{"formula": "HfNbSnTi", "sg": "P4mm", "xc": "PET-OMat-S (machine-learned potential)", "lowest optical phonon at the zone centre (negative if imaginary) [cm⁻¹]": 119.0}
{"formula": "O6PbRuTe", "sg": "P312", "xc": "DFT-PBEsol", "lowest optical phonon at the zone centre (negative if imaginary) [cm⁻¹]": 79.73}
{"formula": "AsN2SZr4", "sg": "P-6m2", "xc": "PET-OMat-S (machine-learned potential)", "lowest optical phonon at the zone centre (negative if imaginary) [cm⁻¹]": 100.6}
{"formula": "CSiTi3", "sg": "Pnma", "xc": "DFT-PBEsol", "lowest optical phonon at the zone centre (negative if imaginary) [cm⁻¹]": 125.9}
{"formula": "Pd2Pt3Zn4", "sg": "P-3m1", "xc": "DFT-PBEsol", "lowest optical phonon at the zone centre (negative if imaginary) [cm⁻¹]": 64.10}
{"formula": "FePd6Au5", "sg": "Cmmm", "xc": "DFT-PBEsol", "lowest optical phonon at the zone centre (negative if imaginary) [cm⁻¹]": 79.03}
{"formula": "BaCa3Sr2", "sg": "P4/mmm", "xc": "DFT-PBEsol", "lowest optical phonon at the zone centre (negative if imaginary) [cm⁻¹]": 52.99}
{"formula": "Bi3S6Sb", "sg": "Cmc21", "xc": "PET-MAD-S 1.6 (machine-learned potential)", "lowest optical phonon at the zone centre (negative if imaginary) [cm⁻¹]": -26.02}
{"formula": "OSn2Ti6", "sg": "P-3m1", "xc": "DFT-PBEsol", "lowest optical phonon at the zone centre (negative if imaginary) [cm⁻¹]": 99.03}
{"formula": "MgPb2S5Sn2", "sg": "R3m", "xc": "MACE-MPA-0 (machine-learned potential)", "lowest optical phonon at the zone centre (negative if imaginary) [cm⁻¹]": 29.34}
{"formula": "Ga12Mn", "sg": "Im-3", "xc": "DFT-PBEsol", "lowest optical phonon at the zone centre (negative if imaginary) [cm⁻¹]": 82.82}
{"formula": "FeNbNi2", "sg": "I4/mmm", "xc": "DFT-PBEsol", "lowest optical phonon at the zone centre (negative if imaginary) [cm⁻¹]": 189.4}
{"formula": "La3InGe", "sg": "Fmmm", "xc": "MACE-MPA-0 (machine-learned potential)", "lowest optical phonon at the zone centre (negative if imaginary) [cm⁻¹]": 42.98}
{"formula": "BiO2Sc2", "sg": "I4/mmm", "xc": "DFT-PBEsol", "lowest optical phonon at the zone centre (negative if imaginary) [cm⁻¹]": 60.39}
{"formula": "ZrRh3Zn2", "sg": "P-3m1", "xc": "DFT-PBEsol", "lowest optical phonon at the zone centre (negative if imaginary) [cm⁻¹]": 68.98}
{"formula": "CaP4", "sg": "P21/c", "xc": "DFT-PBEsol", "lowest optical phonon at the zone centre (negative if imaginary) [cm⁻¹]": 71.57}
{"formula": "Cu2GeSSe2", "sg": "Cmc21", "xc": "PET-OMat-S (machine-learned potential)", "lowest optical phonon at the zone centre (negative if imaginary) [cm⁻¹]": 48.32}
{"formula": "Ir3Co2", "sg": "R-3m", "xc": "PET-OMat-S (machine-learned potential)", "lowest optical phonon at the zone centre (negative if imaginary) [cm⁻¹]": 63.52}
{"formula": "Ca2Cu2Si", "sg": "C2/c", "xc": "PET-OMat-S (machine-learned potential)", "lowest optical phonon at the zone centre (negative if imaginary) [cm⁻¹]": 98.23}
{"formula": "BaCuCrAs2", "sg": "I-4m2", "xc": "DFT-PBEsol", "lowest optical phonon at the zone centre (negative if imaginary) [cm⁻¹]": 82.18}
{"formula": "SnZr8", "sg": "I4/mmm", "xc": "DFT-PBEsol", "lowest optical phonon at the zone centre (negative if imaginary) [cm⁻¹]": 72.63}
{"formula": "S2Sc6SeTe3", "sg": "C2/m", "xc": "PET-OMat-S (machine-learned potential)", "lowest optical phonon at the zone centre (negative if imaginary) [cm⁻¹]": 77.14}
{"formula": "Se4SnTa2", "sg": "Imm2", "xc": "DFT-PBEsol", "lowest optical phonon at the zone centre (negative if imaginary) [cm⁻¹]": 40.88}
{"formula": "P2PdW", "sg": "P63/mmc", "xc": "DFT-PBEsol", "lowest optical phonon at the zone centre (negative if imaginary) [cm⁻¹]": 73.10}
{"formula": "RhPdZnGa", "sg": "F-43m", "xc": "DFT-PBEsol", "lowest optical phonon at the zone centre (negative if imaginary) [cm⁻¹]": 153.1}
{"formula": "RuIr4", "sg": "R-3m", "xc": "PET-OMAD-S (machine-learned potential)", "lowest optical phonon at the zone centre (negative if imaginary) [cm⁻¹]": 86.13}
{"formula": "Ga3Hf4V", "sg": "I4/mcm", "xc": "SevenNet-0 (machine-learned potential)", "lowest optical phonon at the zone centre (negative if imaginary) [cm⁻¹]": 45.98}
{"formula": "N4NbTiZr2", "sg": "P4mm", "xc": "DFT-PBEsol", "lowest optical phonon at the zone centre (negative if imaginary) [cm⁻¹]": 132.0}
{"formula": "Ge3Ru4Ti", "sg": "I4/mmm", "xc": "MACE-MPA-0 (machine-learned potential)", "lowest optical phonon at the zone centre (negative if imaginary) [cm⁻¹]": 118.0}
{"formula": "orthorhombic perovskite yttrium indate", "xc": "MACE-MPA-0 (machine-learned potential)", "lowest optical phonon at the zone centre (negative if imaginary) [cm⁻¹]": 51.08}
{"formula": "Au13Cu2", "sg": "P-1", "xc": "EAM (force field)", "lowest optical phonon at the zone centre (negative if imaginary) [cm⁻¹]": 31.53}
{"formula": "Fe4CoAl2", "sg": "R-3m", "xc": "SevenNet-0 (machine-learned potential)", "lowest optical phonon at the zone centre (negative if imaginary) [cm⁻¹]": 137.7}